DFT results

SiMe2Cl2 adsorbed on bare cubic TaN(100), distorted, coverage 0.65 × 10¹⁴ cm⁻², molecular state by r²SCAN+rVV10 (remark: partly dissociated, with a bond stretched by over 18%; the thin slab distorts; the surface is metastable, as it has a lower form; at best metastable, as a reacted form is lower in r2SCAN+rVV10) -> shortest Cl_ads–Ta_surf bond distance 2.55 Å, shortest Si_ads–N_surf bond distance 1.76 Å, largest Si-Cl bond length change upon adsorption 0.371 Å, largest Si-C bond length change upon adsorption 0.017 Å